Within rev-vdW-DF2, dissociation of adsorbed AlH(CH3)Cl into AlH(CH3)* and Cl* on Al-terminated Al3Ta(110) is found to have a r(Al···Cl) of the scissile bond in the transition structure of 3.29 Å, a modulus of the imaginary harmonic frequency of the transition structure on a rigid slab of 49 cm^-1, a net atomic Bader charges summed over the adsorbate in the transition state of -1.09 e and a zero-point energy contribution to the forward activation barrier of -0.01 eV.